Simulation summary

We ran r2SCAN+rVV10 on CsAcTe₂ [R3̄m] and found that its density is 5.59 g/cm³, its energy above competing phases is -110 meV/atom and its cohesive energy is 4.17 eV/atom.

We ran r²SCAN on Na₂MoO₄ [I4̄2d] and found that its density is 2.92 g/cm³, its energy above competing phases is 45 meV/atom and its cohesive energy is 4.93 eV/atom. Experimentally, Na2MoO4 (cubic, H1_1 type, Fd-3m) has a density of 3.6 g/cm³.

When CuHg₃Te₄ [P4̄3m] is calculated with PBE, the density is 7.31 g/cm³, the energy above competing phases is 25 meV/atom, the cohesive energy is 1.83 eV/atom and the states at Fermi level is 0.44 per eV per atom.

When Na₃TbCl₆ [Pca2₁] is calculated with r²SCAN, the density is 2.82 g/cm³ and the energy above competing phases is 5 meV/atom.

When KBF₄ [F4̄3m] is calculated with r²SCAN, the density is 2.26 g/cm³, the energy above competing phases is 59 meV/atom and the cohesive energy is 4.95 eV/atom. When KBF4 (Pnma) is measured, the density is 2.5 g/cm³ (printed as relative density).

We ran r²SCAN on Hf₂In₂N [P6₃/mmc] (no spin) and found that its density is 10.68 g/cm³, its cohesive energy is 5.36 eV/atom and its states at Fermi level is 0.378 per eV per atom.

When CoBe [Pm3̄m] is calculated with PBE, the density is 6.47 g/cm³, the cohesive energy is 4.67 eV/atom and the states at Fermi level is 0.91 per eV per atom. Experimentally, CoBe (Pm-3m) has a density of 6.307 g/cm³ (X-ray density).

We ran r2SCAN+rVV10 on Zn₂NBr [Pna2₁] and found that its density is 5.29 g/cm³, its energy above competing phases is -101 meV/atom and its cohesive energy is 2.93 eV/atom.

We ran r²SCAN on Rh₃Ga₂Ge₅ [I4/mmm] and found that its density is 8.26 g/cm³, its energy above competing phases is 1 meV/atom, its cohesive energy is 4.54 eV/atom and its states at Fermi level is 0.21 per eV per atom.

When Er₂MgNi₂ [P4/mbm] is calculated with r²SCAN, the density is 8.19 g/cm³, the energy above competing phases is 13 meV/atom and the states at Fermi level is 0.71 per eV per atom.

We ran r²SCAN on Pt₂In₂Sn [P6₃/mmc] and found that its density is 11.53 g/cm³, its energy above competing phases is 50 meV/atom, its cohesive energy is 4.44 eV/atom and its states at Fermi level is 0.31 per eV per atom.

We ran r²SCAN on ZrRu₂SiC [Cmcm] and found that its density is 7.84 g/cm³, its cohesive energy is 6.68 eV/atom and its states at Fermi level is 0.37 per eV per atom.